DFT results

## clean W(110), reaction [C4H9S]* + HfCp2Me2 → Me* + [C4H9S]Hf(C5H5)2Me (HfCp2Me2 = bis(cyclopentadienyl)dimethylhafnium) at a full inhibitor layer of butanethiol (bound by BuSH → C4H9S* + ½ H2; 6.1 per nm²), less one molecule per cell,, 1.48 nm² cell, gas at 10 Pa
transition-state theory on rev-vdW-DF2//r2SCAN+rVV10 results
remark: not checked against measurements; from a constrained structure, not a true saddle; the final products' energy is unknown; the reference layer relaxed to a lower form; with estimated vibrations
log10 of the net rate per site in s⁻¹ at 150 °C, ignoring competing reactions: -56.3
log10 of the net rate per site in s⁻¹ at 250 °C, ignoring competing reactions: -46.3
log10 of the net rate per site in s⁻¹ at 350 °C, ignoring competing reactions: -39.5